We ran GGA-PBEsol on Cs2PbGeI6 (Fm-3m) (+3% biaxial strain in the (001) plane, other dimensions held) and found that its electron effective mass is 0.14 electron masses.